ordered Hg0.4Zn0.6Se0.8Te0.2 in Cm, no. 8, Cd_{Hg} (site 2 of 2), 1-in-6 replacement by vdW-DF2 (remark: doubtful: it includes the strain energy of another functional's geometry) => substitution energy E_sub -1.31 eV
Hf2S in P-3m1, Mo substituting for Hf, 1 in 18 by PET-OMat-S (machine-learned potential) => substitution energy E_sub 1.85 eV
ordered CuIn0.5Ga0.5Te2 in I-42m, no. 121, Cd_{In}, 1-in-4 replacement by SCAN (remark: doubtful: it includes the strain energy of another functional's geometry) => substitution energy E_sub 0.13 eV
In8N3As5 in I-4m2, no. 119, Te_{As} (site 2 of 2), 1-in-10 replacement by hybrid DFT (HSE06) => substitution energy E_sub -0.10 eV
Mg5ZnO6 in R32, no. 155, In_{Zn}, 1-in-4 replacement by r2SCAN+SOC => substitution energy E_sub 2.18 eV
ordered CaAuP0.5Sb0.5 in P3m1, no. 156, S_{Sb}, 1-in-9 replacement by SevenNet-l3i5 (machine-learned potential) => substitution energy E_sub -0.87 eV
Ni6SnSe2 in Cm, In substituting for Sn, 1 in 4 by PET-OMat-S (machine-learned potential) => substitution energy E_sub 0.38 eV
trirutile Ta2VO6, C_{O} (site 1 of 2), 1-in-24 replacement by hybrid DFT (HSE06) (remark: not the ground state; doubtful: it includes the strain energy of another functional's geometry) => substitution energy E_sub 6.49 eV
Y2Pt4Ga3Si in C222, no. 21, In_{Ga} (4-fold site), 1-in-9 replacement by r2SCAN+SOC (remark: doubtful: it includes the strain energy of another functional's geometry) => substitution energy E_sub 1.01 eV
A15 Nb3Si in Pm-3n, Co substituting for Nb, 1 in 24 by PET-OMat-S (machine-learned potential) => substitution energy E_sub 0.47 eV
Sr3MgP in Pm-3m, no. 221, Se_{P}, 1-in-8 replacement by AM05 (remark: doubtful: it includes the strain energy of another functional's geometry) => substitution energy E_sub -1.22 eV
Ta5Al3C in P-31m, no. 162, Zn_{Al}, 1-in-18 replacement by hybrid DFT (HSE06) => substitution energy E_sub 0.80 eV
FeAl6Si2 in P-62m, no. 189, Ga_{Si}, 1-in-6 replacement by hybrid DFT (HSE06) (remark: doubtful: it includes the strain energy of another functional's geometry) => substitution energy E_sub 0.09 eV
Cd2Hg4Se3Te3 in Cm, no. 8, Li_{Hg} (next to 2 Se and 2 Te), 1-in-12 replacement by hybrid DFT (HSE06) => substitution energy E_sub -0.63 eV
TaW3S7Te in P1, no. 1, Br_{S} (site 3 of 7), 1-in-14 replacement by r2SCAN+rVV10 (remark: doubtful: it includes the strain energy of another functional's geometry) => substitution energy E_sub 0.18 eV
LaCoBN in P4/nmm, C substituting for B, 1 in 8 by vdW-DF-C09 (remark: doubtful: it includes the strain energy of another functional's geometry) => substitution energy E_sub 0.97 eV
B1 AlN, Ge_{N}, 1-in-27 replacement by DFT-PBEsol => substitution energy E_sub 11.00 eV
RhCoZnGa in F-43m, In substituting for Ga, 1 in 8 by DFT-PBEsol => substitution energy E_sub 1.04 eV
BaAs2 in Pc, Pb substituting for As (site 4 of 6), 1 in 24 by BEEF-vdW (remark: doubtful: it includes the strain energy of another functional's geometry) => substitution energy E_sub 1.02 eV
Ta2GaC MAX phase, As_{Ga}, 1-in-8 replacement by hybrid DFT (HSE06) (remark: doubtful) => substitution energy E_sub 0.64 eV
In3Ga2AlAs6 in P1, S substituting for As (site 1 of 3), 1 in 18 by DFT (r2SCAN) (remark: doubtful) => substitution energy E_sub 0.21 eV
BiSb3Te3 in C2/m, no. 12, Cl_{Te} (next to 3 Bi and 3 Sb), 1-in-18 replacement by MS-B86bl (remark: doubtful: it includes the strain energy of another functional's geometry) => substitution energy E_sub -0.14 eV
ordered Cd0.8Hg0.2Se0.2Te0.8 in P1, no. 1, Zn_{Cd} (site 4 of 4), 1-in-12 replacement by DFT (r2SCAN) => substitution energy E_sub 0.01 eV
Ta3W4Mo in P4/mmm, no. 123, Zr_{Ta} (site 2 of 2), 1-in-12 replacement by DFT (r2SCAN) => substitution energy E_sub 0.92 eV